DFT results

Task: estimate the r2SCAN meta-GGA result for substitutional Cd on the Ga site at the Ga-core 90° Shockley partial in cubic gallium antimonide (GaSb) (F-43m, no. 216) (Burgers vector 1/6⟨112⟩, line along ⟨110⟩, glide plane (111), core structure: glide set, with the double-period reconstruction, one defect per 17.3 Å of line) (remark: this method missed its lab check in Si; includes the potential of a charged line, which depends on the cell).
Answer: defect–dislocation binding energy at E_F = E_V + 0.07 eV, positive for attraction 0.23 eV and defect–dislocation binding energy at E_F = E_V + 0.37 eV, positive for attraction 0.17 eV

Task: estimate the HSE06 on r2SCAN geometries result for Na interstitial at the perfect screw (0°) dislocation in cubic silicon carbide (SiC) (F-43m, no. 216) (Burgers vector 1/2⟨110⟩, line along ⟨110⟩, core structure: glide set, reconstructed with a double period, one defect per 12.3 Å of line) (remark: the same calculation in r2SCAN missed its lab check in Si).
Answer: defect–dislocation binding energy at E_F = E_V + 0.49 eV, positive for attraction 4.16 eV and defect–dislocation binding energy at E_F = E_V + 2.23 eV, positive for attraction 4.58 eV

Q: What does HSE06 on r2SCAN geometries give for Nb dopant on the Si lattice site at the positive (interstitial) Frank partial in cubic silicon (Si) (Fd-3m, no. 227) (Burgers vector 1/3⟨111⟩, line along ⟨110⟩, fault plane (111), core structure: 5/7 ring, with every atom fourfold, one defect per 15.4 Å of line) (remark: the same calculation in r2SCAN missed its lab check)?
A: The E_b to the dislocation (q = 0, E_b > 0 attractive) is 2.19 eV.

Task: estimate the dielectric-dependent r2SCAN hybrid on r2SCAN geometries result for Co_Ga at a c-type screw threading dislocation in hexagonal gallium nitride (GaN) (P63mc, no. 186) ([0001] Burgers vector, [0001] line, energetically preferred core among those found, defect–defect distance along the line 10.4 Å) (remark: the same calculation in r2SCAN missed its lab check in Si).
Answer: E_b to the dislocation (E_b > 0 attractive), E_F at midgap, q_core = 0, q_bulk = -1 1.67 eV

Task: estimate the r2SCAN on PBEsol geometries result for Ge on Au's site at the 1/2⟨110⟩ 60° dislocation in Au (Fm-3m) (Burgers vector 1/2⟨110⟩, line along ⟨110⟩, glide plane (111), one defect per 8.7 Å of line) (remark: this method missed its lab check in other metals).
Answer: binding energy to the dislocation (positive = attractive) 0.13 eV

Task: estimate the DFT (PBEsol) result for B interstitial at the 1/2⟨111⟩ 71° mixed dislocation in cubic tantalum (Ta) (Im-3m, no. 229) (1/2⟨111⟩(110) slip system, dislocation line along ⟨111⟩, one defect every 8.5 Å along the dislocation) (remark: the same calculation in r2SCAN missed its lab check).
Answer: binding energy to the dislocation (positive = attractive) 1.05 eV

Q: What does r2SCAN meta-GGA give for substitutional Fe on the Ge site at the Lomer dislocation core in cubic germanium (Ge) (Fd-3m, no. 227) (Burgers vector 1/2⟨110⟩, line along ⟨110⟩, glide plane (001), core structure: 5/7 ring, one defect per 16.1 Å of line) (remark: this method missed its lab check in Si; may be much too strong, as the cell's other dislocations add to the shear; the crystal between the cell's cores is strongly sheared)?
A: The E_b to the dislocation (q = 0, E_b > 0 attractive) is 0.61 eV.

Task: estimate the HSE06 on r2SCAN geometries result for Cu_In at the P core of the 90° Shockley partial dislocation in cubic indium phosphide (InP) (F-43m, no. 216) (Burgers vector 1/6⟨112⟩, line along ⟨110⟩, glide plane (111), core structure: glide set, with the double-period reconstruction, one defect per 16.7 Å of line) (remark: the same calculation in r2SCAN missed its lab check in Si; includes the potential of a charged line, which depends on the cell).
Answer: defect–dislocation binding energy at E_F = E_V + 0.55 eV, positive for attraction 0.87 eV and defect–dislocation binding energy at E_F = E_V + 1.35 eV, positive for attraction 0.98 eV

Task: estimate the r2SCAN meta-GGA result for Zn on Al's site at the As core of the 90° Shockley partial in AlAs (F-43m) (Burgers vector 1/6⟨112⟩, line along ⟨110⟩, glide plane (111), core structure: glide set, with the double-period reconstruction, one defect per 16.1 Å of line) (remark: this method missed its lab check in Si; includes the potential of a charged line, which depends on the cell).
Answer: defect–dislocation binding energy at E_F = E_V + 0.78 eV, positive for attraction 0.66 eV and defect–dislocation binding energy at E_F = E_V + 1.18 eV, positive for attraction 0.66 eV

Q: What does dielectric-dependent r2SCAN hybrid on r2SCAN geometries give for As substituting for Ga at the Ga-core Lomer edge dislocation in cubic gallium arsenide (GaAs) (F-43m, no. 216) (Burgers vector 1/2⟨110⟩, line along ⟨110⟩, glide plane (001), core structure: 5/7 ring, one defect per 16.0 Å of line) (remark: the same calculation in r2SCAN missed its lab check in Si; includes the potential of a charged line, which depends on the cell; the crystal between the cell's cores is strongly sheared)?
A: The dislocation binding energy (positive = attractive), E_F at 47% of the gap above the VBM, charge +2 at the core and +1 in the bulk is 1.96 eV.

Task: estimate the HSE06 on r2SCAN geometries result for substitutional Al on the Cd site at the Cd-core 30° Shockley partial in cubic cadmium telluride (CdTe) (F-43m, no. 216) (Burgers vector 1/6⟨112⟩, line along ⟨110⟩, glide plane (111), core structure: glide set, unreconstructed, one defect per 18.5 Å of line) (remark: the same calculation in r2SCAN missed its lab check in Si; only the best place tried, as it's hardly bound or is repelled; includes the potential of a charged line, which depends on the cell).
Answer: E_b to the dislocation (q = +1, E_b > 0 attractive) -0.15 eV

Task: estimate the HSE06 on r2SCAN geometries result for interstitial Mg atom at a perfect basal ⟨a⟩ screw dislocation in hexagonal aluminum nitride (AlN) (P63mc, no. 186) (Burgers vector 1/3⟨11-20⟩, line along ⟨11-20⟩, core structure: shuffle set, in the middle of a six-membered ring, one defect per 12.4 Å of line) (remark: the same calculation in r2SCAN missed its lab check in Si; the core shifts or is rebuilt, so it depends on the defects' spacing).
Answer: defect–dislocation binding energy at E_F = E_V + 0.27 eV, positive for attraction 1.47 eV and defect–dislocation binding energy at E_F = E_V + 5.28 eV, positive for attraction 6.37 eV

Q: What does r2SCAN on RPBE geometries give for Au substituting for Co at the basal ⟨a⟩ edge dislocation in hexagonal cobalt (Co) (P63/mmc, no. 194) (1/3⟨11-20⟩(0001) slip system, line direction ξ = ⟨1-100⟩, 1 defect per 8.7 Å of line length) (remark: this method missed its lab check in other metals; this method wrongly puts fcc cobalt below hcp)?
A: The binding energy to the dislocation (positive = attractive) is 0.26 eV.

Task: estimate the r2SCAN meta-GGA result for carbon interstitial at the 90° Shockley partial in cubic carbon (C) (Fd-3m, no. 227) (Burgers vector 1/6⟨112⟩, line along ⟨110⟩, glide plane (111), core structure: glide set, with the double-period reconstruction, one defect per 10.1 Å of line) (remark: this method missed its lab check in Si).
Answer: defect–dislocation binding energy at E_F = E_V + 0.01 eV, positive for attraction 7.56 eV and defect–dislocation binding energy at E_F = E_V + 3.88 eV, positive for attraction 8.23 eV

Task: estimate the r2SCAN on PBEsol geometries result for interstitial boron at the prism-plane ⟨a⟩-type edge dislocation in hexagonal zirconium (Zr) (P63/mmc, no. 194) (slip vector 1/3⟨11-20⟩, slip plane (1-100), dislocation line parallel to [0001], linear defect density 1 per 10.2 Å) (remark: this method missed its lab check in other metals).
Answer: binding energy to the dislocation (positive = attractive) 0.20 eV

Q: What does r2SCAN meta-GGA give for substitutional Si on the Ga site at the Ga-core 90° Shockley partial in cubic gallium phosphide (GaP) (F-43m, no. 216) (Burgers vector 1/6⟨112⟩, line along ⟨110⟩, glide plane (111), core structure: glide set, with the double-period reconstruction, one defect per 15.4 Å of line) (remark: this method missed its lab check in Si; includes the potential of a charged line, which depends on the cell)?
A: The defect–dislocation binding energy at E_F = E_V + 0.45 eV, positive for attraction is 0.75 eV and the defect–dislocation binding energy at E_F = E_V + 1.27 eV, positive for attraction is 0.75 eV.